First-principles data

Task: estimate the r2SCAN+rVV10 result for an α-In2Se3-type monolayer of In2Se3 in its polar form (the polar form is taken with its fourfold metal below and sixfold above, doped by two symmetric gates, carriers at 300 K, atoms held fixed, steps are vacuum above minus below, each extrapolated to the plane midway between the outermost atoms) (remark: not checked against measurements).
Answer: potential jump when doped with 10×10¹³ h⁺/cm² -1032.1 mV, potential jump when doped with 3×10¹³ h⁺/cm² -1263.4 mV, potential jump when doped with 1×10¹³ h⁺/cm² -1329.2 mV, ΔV (undoped) -1362.1 mV, electrostatic potential step Δφ at a 2D electron density of 1×10¹³ cm⁻² -1326.5 mV and electrostatic potential step Δφ at a 2D electron density of 3×10¹³ cm⁻² -1254.7 mV